Computed values

A Ga atom (neighbours O at 1.82, 1.85, 1.86 and 1.91 Å; nearest metal In at 3.04 Å; 2.4 Å from the defect) at interstitial H (charge 0; as H on metal; nearest metals Zn at 1.7 Å, Ga at 2.4 Å, Zn at 2.5 Å, Ga at 2.8 Å and In at 3.0 Å) in amorphous InGaZnO4 (cooled at 270 K/ps) was studied in DFT (r2SCAN) (remark: a learned potential made the glass; the structure isn't a minimum in HSE06; this form is never the stable one in HSE06), where its N$_{s}$↑ − N$_{s}$↓ in the atom's PAW sphere equals -0.003 electrons, its n$_{p}$↑ − n$_{p}$↓ within the atomic PAW sphere equals -0.003 electrons and its on-site d spin population (PAW sphere) equals 0.002 electrons.

An In atom (neighbours O at 2.09, 2.14, 2.17, 2.18, 2.20 and 2.27 Å; nearest metal Zn at 3.03 Å; 4.89 Å from the defect) at an O vacancy (charge +1; the missing O was bonded to 1 In, 1 Ga and 1 Zn; nearest metals In at 1.9 Å, Zn at 2.0 Å, Ga at 2.7 Å, Zn at 3.4 Å and Ga at 3.5 Å) in a-In–Ga–Zn–O with cation ratio In:Ga:Zn = 1:2:1 was studied in HSE06 on r2SCAN geometries (remark: a learned potential made the glass; it may ionize in a larger cell; this form is never the stable one in HSE06), where its N$_{s}$↑ − N$_{s}$↓ in the atom's PAW sphere equals 0.003 electrons, its n$_{p}$↑ − n$_{p}$↓ within the atomic PAW sphere equals 0.001 electrons and its on-site d spin population (PAW sphere) equals 0.001 electrons.

Within DFT (r2SCAN), an H atom (neighbours Ga at 1.87 Å (which has 4 O); nearest O at 2.55 and 2.75 Å; H at 0.908 Å) at an O vacancy holding two H (charge +1; as H2; the missing O was bonded to 1 In and 2 Ga; nearest metals Ga at 2.1 Å, In at 2.5 Å, Ga at 2.6 Å, Ga at 2.9 Å and Ga at 3.4 Å) in amorphous In-Ga-Zn oxide (In:Ga:Zn = 1:4:1) (remark: a learned potential made the glass; this form is never the stable one in HSE06) is found to have a N$_{s}$↑ − N$_{s}$↓ in the atom's PAW sphere of 0.067 electrons.

Within LAK on r2SCAN geometries, an O atom (neighbours Ga at 1.89 Å (which has 4 O), Ga at 1.89 Å (4 O), Ga at 1.90 Å (4 O); 2.45 Å from the defect) at an O vacancy (charge +1; the missing O was bonded to 3 Ga; nearest metals Ga at 1.8 Å, Ga at 2.0 Å, Ga at 2.3 Å, Ga at 3.2 Å and Ga at 3.7 Å) in amorphous Ga-Zn mixed oxide with a molar Ga-to-Zn ratio of 5:1 (remark: a learned potential made the glass; this form is never the stable one in HSE06) is found to have a N$_{s}$↑ − N$_{s}$↓ in the atom's PAW sphere of 0.009 electrons and a n$_{p}$↑ − n$_{p}$↓ within the atomic PAW sphere of 0.052 electrons.

An O atom (neighbours Ga at 1.87 Å (which has 3 O), Zn at 2.01 Å (4 O), Zn at 2.01 Å (4 O), In at 2.14 Å (6 O); 2.82 Å from the defect) at an O vacancy (charge +1; the missing O was bonded to 2 Ga and 1 Zn; nearest metals Ga at 1.5 Å, Ga at 1.8 Å, Zn at 2.0 Å, In at 3.2 Å and Zn at 3.2 Å) in amorphous In-Ga-Zn oxide (In:Ga:Zn = 1:1:2) was studied in DFT (r2SCAN) (remark: a learned potential made the glass; the structure isn't a minimum in HSE06; this form is never the stable one in HSE06), where its N$_{s}$↑ − N$_{s}$↓ in the atom's PAW sphere equals 0.004 electrons and its n$_{p}$↑ − n$_{p}$↓ within the atomic PAW sphere equals 0.064 electrons.

Within HSE06 on r2SCAN geometries, an O atom (neighbours In at 2.09 Å (which has 6 O), In at 2.12 Å (4 O), In at 2.16 Å (5 O); 3.0 Å from the defect) at an O vacancy (charge +1; the missing O was bonded to 2 In and 1 Ga; nearest metals Ga at 1.8 Å, In at 2.1 Å, In at 2.4 Å, In at 2.8 Å and Ga at 3.4 Å) in a-In–Ga–Zn–O with cation ratio In:Ga:Zn = 2:1:1 (remark: a learned potential made the glass; this form is never the stable one in HSE06) is found to have a N$_{s}$↑ − N$_{s}$↓ in the atom's PAW sphere of 0.006 electrons and a n$_{p}$↑ − n$_{p}$↓ within the atomic PAW sphere of 0.059 electrons.

A Ga atom (neighbours O at 1.84, 1.84 and 1.89 Å; nearest metal Zn at 2.91 Å; 1.83 Å from the defect) with the most spin in its sphere at an O vacancy (charge +1; the missing O was bonded to 2 Ga and 2 Zn; nearest metals Ga at 1.8 Å, Ga at 1.9 Å, Zn at 2.5 Å, Zn at 2.7 Å and Zn at 3.3 Å) in amorphous In-Ga-Zn oxide (In:Ga:Zn = 1:1:4) was studied in LAK on r2SCAN geometries (remark: a learned potential made the glass; it may ionize in a larger cell; this form is never the stable one in HSE06), where its N$_{s}$↑ − N$_{s}$↓ in the atom's PAW sphere equals 0.107 electrons, its n$_{p}$↑ − n$_{p}$↓ within the atomic PAW sphere equals 0.089 electrons and its on-site d spin population (PAW sphere) equals 0.005 electrons.

Within DFT (r2SCAN), an In atom (neighbours O at 2.08, 2.14, 2.15, 2.17 and 2.24 Å; nearest metal In at 3.16 Å; 2.18 Å from the defect) at an O vacancy (charge +1; the missing O was bonded to 4 In; nearest metals In at 1.9 Å, In at 2.2 Å, In at 2.7 Å, In at 2.7 Å and Zn at 3.1 Å) in amorphous In-Zn mixed oxide with a molar In-to-Zn ratio of 1:1 (remark: a learned potential made the glass; it may ionize in a larger cell; this form is never the stable one in HSE06) is found to have a N$_{s}$↑ − N$_{s}$↓ in the atom's PAW sphere of 0.014 electrons, a n$_{p}$↑ − n$_{p}$↓ within the atomic PAW sphere of 0.011 electrons and an on-site d spin population (PAW sphere) of 0.004 electrons.

Within HSE06 on r2SCAN geometries, a Ga atom (neighbours O at 1.81, 1.87, 1.90, 1.97 and 2.21 Å; nearest metal Ga at 2.81 Å; 4.44 Å from the defect) at an O vacancy (charge +1; the missing O was bonded to 3 Ga; nearest metals Ga at 1.7 Å, Ga at 2.3 Å, Ga at 3.1 Å, Ga at 3.3 Å and Ga at 3.6 Å) in amorphous Ga$_{2}$O$_{3}$ (remark: a learned potential made the glass; this form is never the stable one in HSE06) is found to have a N$_{s}$↑ − N$_{s}$↓ in the atom's PAW sphere of 0.003 electrons, a n$_{p}$↑ − n$_{p}$↓ within the atomic PAW sphere of -0.001 electrons and an on-site d spin population (PAW sphere) of 0.002 electrons.

Within HSE06 on r2SCAN geometries, a Zn atom (neighbours O at 1.94, 1.94, 1.99 and 2.27 Å; H at 1.70 Å; nearest metal In at 3.02 Å; 1.7 Å from the defect) at interstitial H (charge 0; as H on metal; nearest metals Zn at 1.7 Å, Zn at 2.8 Å, Ga at 2.9 Å, In at 3.2 Å and In at 3.3 Å) in a-In–Ga–Zn–O with cation ratio In:Ga:Zn = 2:1:2 (remark: a learned potential made the glass; the structure isn't a minimum in HSE06; this form is never the stable one in HSE06) is found to have a N$_{s}$↑ − N$_{s}$↓ in the atom's PAW sphere of 0.002 electrons, a n$_{p}$↑ − n$_{p}$↓ within the atomic PAW sphere of 0.018 electrons and an on-site d spin population (PAW sphere) of 0.073 electrons.

A Zn atom (neighbours O at 1.94, 1.98, 2.05, 2.22 and 2.27 Å; nearest metal Ga at 3.12 Å; 3.34 Å from the defect) at an O vacancy holding one H (charge 0; as H on metal; the missing O was bonded to 2 Ga and 1 Zn; nearest metals Ga at 1.6 Å, Ga at 1.8 Å, Zn at 2.1 Å, Ga at 3.2 Å and Ga at 3.3 Å) in amorphous Ga-Zn mixed oxide with a molar Ga-to-Zn ratio of 2:1 was studied in HSE06 on r2SCAN geometries (remark: a learned potential made the glass; this form is never the stable one in HSE06), where its N$_{s}$↑ − N$_{s}$↓ in the atom's PAW sphere equals 0.003 electrons, its n$_{p}$↑ − n$_{p}$↓ within the atomic PAW sphere equals 0.003 electrons and its on-site d spin population (PAW sphere) equals 0.003 electrons.

A Ga atom (neighbours O at 1.81, 1.84, 1.88 and 1.89 Å; nearest metal In at 3.01 Å; 1.97 Å from the defect) at an O vacancy (charge +1; the missing O was bonded to 3 Ga; nearest metals Ga at 1.9 Å, Ga at 2.0 Å, Ga at 2.5 Å, In at 3.2 Å and Ga at 3.3 Å) in amorphous In-Ga mixed oxide with a molar In-to-Ga ratio of 1:2 was studied in HSE06 on r2SCAN geometries (remark: a learned potential made the glass; it may ionize in a larger cell; this form is never the stable one in HSE06), where its N$_{s}$↑ − N$_{s}$↓ in the atom's PAW sphere equals 0.006 electrons, its n$_{p}$↑ − n$_{p}$↓ within the atomic PAW sphere equals 0.007 electrons and its on-site d spin population (PAW sphere) equals 0.004 electrons.